Relaxed structures from a DFT study of the reaction O-H* + Ta(NMe2)5 → O-Ta(NMe2)4* + HNMe2 (first ligand exchange) on amorphous InGaZnO4 with 6.9 OH per nm²

They can include metastable forms and reference structures, such as a clean host or a free molecule. Learned potentials proposed many of the starting structures, and made any amorphous part.

A slab (C10Ga12H44In12N5O55TaZn12), relaxed in r2SCAN+rVV10 with the first 49 atoms held:
151
Lattice="10.829 0 0 0.3179 10.7511 0 0 0 30" pbc="T T F"
H 6.159 1.301 6.038
H 9.985 6.903 6
O 6.706 1.677 6.732
H 1.831 8.44 6.737
O 10.09 6.826 6.95
O 8.868 9.608 7.05
H 6.772 5.285 7.134
O 2.513 8.651 7.381
H 3.297 10.146 7.561
Zn 3.717 7.121 7.902
Zn 6.086 3.032 8.03
O 6.423 4.947 7.963
O 2.601 5.678 8.016
In 7.698 0.346 8.124
Zn 0.766 6.134 8.088
Ga 9.493 8.29 8.071
O 3.888 10.652 8.162
O 5.386 7.717 8.442
O 4.489 2.702 9.114
O 0.259 7.92 9.051
O 1.716 3.176 9.243
Zn 1.709 9.127 9.236
Ga 4.83 9.322 9.173
O 7.258 2.042 9.269
In 2.622 1.39 9.402
H 9.552 5.044 9.396
O 10.501 5.272 9.447
O 6.345 10.305 9.376
O 8.415 7.617 9.45
In 3.377 4.463 9.578
In 6.727 6.307 9.645
O 9.246 10.389 9.787
O 0.994 0.127 9.881
O 3.435 8.629 10.243
In 5.629 1.426 10.6
O 8.09 4.944 10.619
O 4.987 5.459 10.582
Ga 10.218 0.599 10.681
O 9.913 2.411 10.734
Zn 8.079 2.971 10.749
In 10.23 7.105 10.838
In 7.68 9.351 10.783
In 0.573 3.853 10.89
O 3.678 0.929 11.12
O 2.184 5.177 11.183
Zn 4.381 7.154 11.381
O 6.287 7.765 11.385
O 6.467 2.804 11.964
Zn 2.419 8.977 11.968
O 0.563 8.509 11.879
O 6.585 0.074 11.974
O 1.54 2.344 12.101
O 10.405 5.55 12.203
Zn 5.66 4.559 12.284
Ga 8.685 4.993 12.422
O 9.969 0.332 12.532
O 8.765 8.306 12.461
Ga 2.902 1.186 12.866
O 3.289 7.306 12.909
Ga 7.112 7.527 13.044
Ga 10.284 9.322 13.101
O 8.934 3.355 13.222
O 7.193 5.708 13.231
In 2.281 5.429 13.288
O 3.084 10.095 13.315
In 10.759 2.192 13.441
In 6.526 1.23 13.621
O 4.289 4.65 13.689
O 4.45 1.693 13.879
O 6.018 8.385 14.199
Zn 4.101 8.595 14.171
O 1.62 1.296 14.428
O 0.956 4.063 14.464
Ga 4.796 3.276 14.78
O 1.212 6.598 14.836
O 10.748 9.518 14.872
O 6.652 2.91 14.998
Ga 8.436 3.406 15.022
O 7.711 10.692 15.052
Zn 1.836 10.255 15.176
H 1.742 7.28 15.296
O 9.712 2.089 15.4
H 6.061 5.868 15.382
Ga 6.951 9.131 15.625
Zn 9.194 0.284 15.673
O 9.126 4.983 15.734
O 2.884 8.677 15.734
Ga 0.22 5.303 15.806
O 8.311 7.873 15.858
In 1.606 2.529 16.054
O 3.694 3.182 16.284
O 6.252 5.739 16.322
Zn 10.172 8.347 16.39
H 3.404 8.919 16.513
Ga 8.001 6.215 16.638
H 3.707 3.994 16.808
O 5.636 9.204 16.886
O 1.426 0.641 16.985
O 1.048 4.197 17.103
H 5.415 8.278 17.051
O 10.614 6.662 17.261
O 9.947 10.101 17.324
H 0.598 0.431 17.441
H 2.151 6.625 17.399
H 8.755 3.744 17.792
H 9.872 2.41 18.035
H 0.464 4.196 17.969
H 9.356 10.138 18.08
H 3.268 5.516 18.224
C 2.63 6.404 18.346
H 1.333 8.722 18.419
C 9.363 3.244 18.542
H 8.227 8.485 18.466
N 8.142 6.359 18.602
H 3.3 7.241 18.598
H 6.59 7.83 18.572
H 6.161 5.628 18.843
C 7.618 7.707 18.92
N 10.332 4.154 19.137
H 7.407 4.413 19.115
H 8.698 2.795 19.296
C 7.161 5.458 19.255
Ta 10.482 6.327 19.275
H 0.744 10.111 19.317
H 0.943 2.627 19.446
N 1.659 6.202 19.404
C 0.942 9.039 19.388
N 10.56 8.311 19.766
C 0.337 3.342 20.026
H 7.609 7.848 20.002
H 1.736 8.893 20.134
H 9.266 9.964 20.102
H 7.128 5.669 20.327
H 1.009 3.956 20.616
H 3.089 5.17 20.561
C 9.77 9.145 20.643
H 10.553 2.748 20.716
C 2.385 6.01 20.65
H 2.981 6.9 20.9
H 8.846 4.263 21.029
H 9.004 8.573 21.159
N 10.013 6.007 21.25
H 10.398 9.628 21.404
H 1.713 5.803 21.478
C 9.222 4.92 21.806
H 0.307 7.606 22.055
H 8.365 5.314 22.372
C 10.462 6.816 22.374
H 9.816 4.323 22.514
H 9.623 7.264 22.925
H 11 6.183 23.095

A slab (C10Ga12H44In12N5O55TaZn12), relaxed in r2SCAN+rVV10 with the first 49 atoms held:
151
Lattice="10.829 0 0 0.3179 10.7511 0 0 0 30" pbc="T T F"
H 6.159 1.301 6.038
H 9.985 6.903 6
O 6.706 1.677 6.732
H 1.831 8.44 6.737
O 10.09 6.826 6.95
O 8.868 9.608 7.05
H 6.772 5.285 7.134
O 2.513 8.651 7.381
H 3.297 10.146 7.561
Zn 3.717 7.121 7.902
Zn 6.086 3.032 8.03
O 6.423 4.947 7.963
O 2.601 5.678 8.016
In 7.698 0.346 8.124
Zn 0.766 6.134 8.088
Ga 9.493 8.29 8.071
O 3.888 10.652 8.162
O 5.386 7.717 8.442
O 4.489 2.702 9.114
O 0.259 7.92 9.051
O 1.716 3.176 9.243
Zn 1.709 9.127 9.236
Ga 4.83 9.322 9.173
O 7.258 2.042 9.269
In 2.622 1.39 9.402
H 9.552 5.044 9.396
O 10.501 5.272 9.447
O 6.345 10.305 9.376
O 8.415 7.617 9.45
In 3.377 4.463 9.578
In 6.727 6.307 9.645
O 9.246 10.389 9.787
O 0.994 0.127 9.881
O 3.435 8.629 10.243
In 5.629 1.426 10.6
O 8.09 4.944 10.619
O 4.987 5.459 10.582
Ga 10.218 0.599 10.681
O 9.913 2.411 10.734
Zn 8.079 2.971 10.749
In 10.23 7.105 10.838
In 7.68 9.351 10.783
In 0.573 3.853 10.89
O 3.678 0.929 11.12
O 2.184 5.177 11.183
Zn 4.381 7.154 11.381
O 6.287 7.765 11.385
O 6.467 2.804 11.964
Zn 2.419 8.977 11.968
O 0.561 8.511 11.879
O 6.57 0.067 11.965
O 1.549 2.347 12.106
O 10.404 5.548 12.204
Zn 5.658 4.562 12.283
Ga 8.685 4.989 12.423
O 9.975 0.334 12.533
O 8.762 8.308 12.465
Ga 2.911 1.186 12.874
O 3.285 7.302 12.906
Ga 7.109 7.53 13.049
Ga 10.283 9.325 13.105
O 8.93 3.344 13.216
O 7.191 5.708 13.222
In 2.282 5.426 13.292
O 3.083 10.093 13.321
In 10.769 2.193 13.44
In 6.546 1.246 13.596
O 4.292 4.643 13.691
O 4.462 1.69 13.889
O 6.007 8.364 14.222
Zn 4.095 8.586 14.172
O 1.627 1.295 14.441
O 0.959 4.069 14.466
Ga 4.811 3.279 14.79
O 1.218 6.598 14.85
O 10.768 9.507 14.873
O 7.8 10.684 14.944
O 6.663 2.881 15.012
Ga 8.441 3.401 15.018
Zn 1.86 10.251 15.194
H 6.015 5.839 15.305
H 1.751 7.281 15.309
O 9.742 2.107 15.408
Ga 6.96 9.184 15.584
Zn 9.241 0.295 15.654
O 9.121 4.992 15.698
O 2.9 8.662 15.743
Ga 0.209 5.312 15.808
O 8.258 7.873 15.833
In 1.589 2.544 16.059
O 6.24 5.605 16.215
O 3.697 3.171 16.291
Zn 10.128 8.342 16.371
H 3.448 8.831 16.522
Ga 7.942 6.194 16.572
H 3.729 3.976 16.825
O 5.668 9.56 16.813
H 5.579 10.51 16.934
O 1.448 0.649 16.998
O 1.014 4.204 17.117
O 10.548 6.665 17.256
O 9.918 10.092 17.308
H 0.639 0.432 17.481
H 2.046 6.711 17.462
H 8.648 3.75 17.747
H 9.774 2.42 17.983
H 0.385 4.203 17.962
H 9.325 10.127 18.062
H 6.444 7.808 18.238
H 3.141 5.586 18.291
C 2.505 6.475 18.416
H 8.065 8.508 18.355
C 9.263 3.25 18.493
N 8.02 6.383 18.533
H 1.226 8.794 18.578
H 6.056 5.597 18.734
H 3.17 7.305 18.696
C 7.415 7.725 18.737
N 10.227 4.163 19.089
H 7.332 4.437 19.103
H 8.599 2.797 19.246
C 7.045 5.478 19.187
Ta 10.336 6.347 19.261
H 0.824 2.631 19.427
N 1.508 6.255 19.447
H 0.519 10.159 19.429
C 0.742 9.091 19.51
H 7.248 7.895 19.803
N 10.353 8.326 19.772
C 0.22 3.356 19.995
H 8.986 9.929 20.061
H 6.969 5.732 20.248
H 1.469 8.963 20.325
H 0.894 3.973 20.581
H 2.916 5.226 20.631
C 9.475 9.109 20.613
H 10.429 2.775 20.688
C 2.204 6.059 20.71
H 8.695 4.232 20.963
H 2.788 6.951 20.979
H 8.692 8.495 21.05
N 9.825 5.993 21.222
H 10.03 9.583 21.434
H 1.513 5.842 21.519
C 9.045 4.888 21.752
H 10.89 7.615 22.061
H 8.169 5.261 22.304
C 10.224 6.809 22.359
H 9.635 4.295 22.466
H 9.359 7.239 22.885
H 10.754 6.188 23.096

A slab (C10Ga12H44In12N5O55TaZn12), relaxed in r2SCAN+rVV10 with the first 49 atoms held:
151
Lattice="10.829 0 0 0.3179 10.7511 0 0 0 30" pbc="T T F"
H 6.159 1.301 6.038
H 9.985 6.903 6
O 6.706 1.677 6.732
H 1.832 8.44 6.737
O 10.09 6.826 6.95
O 8.868 9.608 7.05
H 6.772 5.285 7.134
O 2.513 8.651 7.381
H 3.297 10.146 7.561
Zn 3.717 7.121 7.902
Zn 6.086 3.032 8.03
O 6.423 4.947 7.963
O 2.601 5.678 8.016
In 7.698 0.346 8.124
Zn 0.766 6.134 8.088
Ga 9.493 8.29 8.071
O 3.888 10.652 8.162
O 5.386 7.717 8.442
O 4.489 2.702 9.114
O 0.259 7.92 9.051
O 1.716 3.176 9.243
Zn 1.709 9.127 9.236
Ga 4.83 9.322 9.173
O 7.258 2.042 9.269
In 2.622 1.39 9.402
H 9.552 5.044 9.396
O 10.501 5.272 9.447
O 8.415 7.617 9.45
O 6.345 10.305 9.376
In 3.377 4.463 9.578
In 6.727 6.307 9.645
O 9.246 10.39 9.787
O 0.994 0.127 9.881
O 3.435 8.628 10.243
In 5.629 1.426 10.6
O 8.09 4.944 10.619
O 4.987 5.459 10.582
Ga 10.218 0.599 10.681
O 9.913 2.411 10.734
Zn 8.079 2.971 10.749
In 10.23 7.105 10.838
In 7.68 9.351 10.783
In 0.573 3.853 10.89
O 3.678 0.929 11.12
O 2.184 5.177 11.183
Zn 4.381 7.154 11.381
O 6.286 7.765 11.385
O 6.467 2.804 11.964
Zn 2.419 8.978 11.968
O 0.553 8.507 11.895
O 6.583 0.074 11.973
O 1.537 2.346 12.116
O 10.404 5.543 12.209
Zn 5.677 4.575 12.281
Ga 8.685 4.984 12.437
O 9.977 0.34 12.531
O 8.749 8.319 12.493
Ga 2.895 1.186 12.864
O 3.302 7.325 12.902
Ga 7.085 7.537 13.064
Ga 10.277 9.34 13.111
O 8.915 3.288 13.159
O 7.18 5.714 13.211
In 2.312 5.443 13.274
O 3.038 10.11 13.326
In 10.769 2.178 13.465
In 6.549 1.274 13.593
O 4.267 4.621 13.643
O 4.456 1.661 13.87
O 5.988 8.416 14.215
Zn 4.072 8.618 14.178
O 1.642 1.338 14.473
O 1.022 4.07 14.501
Ga 4.735 3.257 14.744
O 1.294 6.622 14.804
O 10.748 9.599 14.881
O 7.416 0.02 15.041
O 6.611 2.992 14.998
Ga 8.416 3.385 14.962
Zn 1.858 10.302 15.223
H 1.818 7.297 15.288
O 9.704 2.127 15.426
O 9.133 5.028 15.358
Ga 6.868 9.25 15.613
Ga 0.205 5.363 15.689
O 2.869 8.693 15.747
Zn 9.192 0.331 15.753
O 8.175 7.998 15.935
In 1.641 2.598 16.096
O 3.721 3.202 16.299
Zn 10.173 8.469 16.372
H 3.428 8.848 16.522
Ga 8.49 6.308 16.554
H 3.542 5.8 16.728
O 5.528 9.552 16.808
H 6.532 5.012 16.937
O 1.47 0.716 17.027
H 4.085 3.761 17.043
O 10.279 6.663 16.957
H 5.461 10.484 17.042
O 0.845 4.241 17.115
H 5.019 6.69 17.154
O 9.971 10.139 17.415
H 5.834 2.778 17.526
O 7.221 5.381 17.506
H 0.698 0.515 17.573
C 4.181 6.123 17.566
H 7.311 1.857 17.84
H 0.373 4.281 17.952
H 9.312 10.107 18.114
H 3.574 6.824 18.156
C 6.383 2.25 18.299
N 4.653 4.989 18.366
H 2.658 4.268 18.478
H 7.134 8.731 18.508
H 5.79 1.37 18.604
H 9.114 3.966 18.622
C 3.525 4.436 19.125
H 10.233 5.288 19.08
H 8.34 7.567 19.13
H 4.843 8.549 19.144
N 6.669 3.108 19.42
C 7.422 8.108 19.367
C 9.486 4.567 19.456
H 3.802 3.482 19.576
Ta 6.418 5.146 19.64
N 6.357 7.189 19.712
H 3.186 5.107 19.931
H 8.325 1.918 19.987
C 5.153 7.948 20.007
N 8.407 5.269 20.1
H 10.008 3.894 20.157
H 7.641 8.794 20.203
H 4.332 7.286 20.287
C 7.407 2.349 20.415
H 6.809 1.506 20.794
H 5.325 8.646 20.843
H 9.738 6.7 20.919
C 8.919 6.028 21.222
H 5.013 2.963 21.282
H 7.686 2.978 21.26
N 5.595 4.982 21.46
H 8.137 6.634 21.676
C 4.972 3.78 21.997
H 9.324 5.359 21.998
H 6.042 6.92 22.153
H 3.92 3.968 22.251
C 5.565 6.006 22.492
H 4.533 6.24 22.787
H 5.476 3.462 22.92
H 6.086 5.655 23.394

A slab (C8Ga12H37In12N4O55TaZn12), relaxed in r2SCAN+rVV10 with the first 49 atoms held:
141
Lattice="10.829 0 0 0.3179 10.7511 0 0 0 30" pbc="T T F"
H 6.159 1.301 6.038
H 9.985 6.903 6
O 6.706 1.677 6.732
H 1.831 8.44 6.737
O 10.09 6.826 6.95
O 8.868 9.608 7.05
H 6.772 5.285 7.134
O 2.513 8.651 7.381
H 3.297 10.146 7.561
Zn 3.717 7.121 7.902
Zn 6.086 3.032 8.03
O 6.423 4.947 7.963
O 2.601 5.678 8.016
In 7.698 0.346 8.124
Zn 0.766 6.134 8.088
Ga 9.493 8.29 8.071
O 3.888 10.652 8.162
O 5.386 7.717 8.442
O 4.489 2.702 9.114
O 0.259 7.92 9.051
O 1.716 3.176 9.243
Zn 1.709 9.127 9.236
Ga 4.83 9.322 9.173
O 7.258 2.042 9.269
In 2.622 1.39 9.402
H 9.552 5.044 9.396
O 10.501 5.272 9.447
O 6.345 10.305 9.376
O 8.415 7.617 9.45
In 3.377 4.463 9.578
In 6.727 6.307 9.645
O 9.246 10.389 9.787
O 0.994 0.127 9.881
O 3.435 8.629 10.243
In 5.629 1.426 10.6
O 8.09 4.944 10.619
O 4.987 5.459 10.582
Ga 10.218 0.599 10.681
O 9.913 2.411 10.734
Zn 8.079 2.971 10.749
In 10.23 7.105 10.838
In 7.68 9.351 10.783
In 0.573 3.853 10.89
O 3.678 0.929 11.12
O 2.184 5.177 11.183
Zn 4.381 7.154 11.381
O 6.287 7.765 11.385
O 6.467 2.804 11.964
Zn 2.419 8.977 11.968
O 0.553 8.515 11.885
O 6.564 0.06 11.978
O 1.537 2.328 12.097
O 10.394 5.541 12.199
Zn 5.666 4.558 12.286
Ga 8.677 4.986 12.429
O 9.966 0.334 12.532
O 8.751 8.316 12.49
Ga 2.891 1.2 12.88
O 3.32 7.331 12.912
Ga 7.088 7.541 13.053
Ga 10.282 9.331 13.118
O 8.914 3.304 13.173
O 7.173 5.716 13.201
In 2.328 5.435 13.259
O 3.036 10.121 13.325
In 10.76 2.177 13.438
In 6.519 1.228 13.614
O 4.289 4.636 13.687
O 4.443 1.681 13.892
Zn 4.087 8.64 14.178
O 6.007 8.36 14.267
O 0.968 4.069 14.417
O 1.612 1.364 14.497
O 1.18 6.642 14.649
Ga 4.755 3.266 14.802
O 10.73 9.566 14.894
O 6.624 2.883 15.01
Ga 8.4 3.398 14.966
O 7.744 10.69 15.033
H 1.673 7.309 15.165
Zn 1.838 10.328 15.237
O 9.705 2.14 15.441
O 9.079 5.069 15.408
H 5.906 5.963 15.366
Ga 10.969 5.35 15.579
Zn 9.201 0.322 15.715
O 2.876 8.732 15.732
Ga 6.922 9.168 15.671
O 8.227 7.902 16.032
In 1.424 2.643 16.131
O 6.211 5.63 16.219
O 3.588 3.202 16.275
Zn 10.111 8.418 16.396
Ga 7.956 6.131 16.49
H 3.415 8.865 16.524
H 3.716 3.965 16.854
H 2.649 5.856 16.899
O 5.65 9.45 16.94
O 1.365 0.727 17.034
O 10.698 6.722 17.02
O 0.628 4.313 17.112
H 5.539 10.388 17.121
O 9.915 10.13 17.406
H 0.582 0.491 17.551
H 8.188 3.536 17.822
H 3.612 7.054 17.767
C 3.091 6.094 17.865
H 3.882 5.361 18.102
H 9.228 10.123 18.078
H 10.008 2.651 18.321
N 8.43 5.59 18.29
H 6.706 4.326 18.381
C 7.794 4.281 18.519
Ta 0.167 5.643 18.658
N 2.093 6.139 18.919
H 6.673 6.65 18.891
H 8.195 7.545 19.077
H 0.564 8.515 19.108
C 7.734 6.559 19.162
H 0.465 1.955 19.316
C 10.428 2.633 19.325
H 8.005 3.93 19.535
N 10.833 3.956 19.751
H 9.683 2.196 20.006
H 3.245 7.53 20.007
C 2.741 6.563 20.146
C 10.891 8.303 20.052
H 9.989 8.931 20.108
H 7.783 6.244 20.207
N 10.547 6.896 20.169
H 3.511 5.84 20.453
H 1.615 3.207 20.891
H 0.725 8.623 20.869
C 0.731 3.85 21.007
H 2.024 6.662 20.957
H 1.068 4.821 21.362
H 9.602 5.608 21.529
C 9.961 6.634 21.465
H 9.118 7.31 21.664
H 0.101 3.405 21.791
H 10.694 6.799 22.271
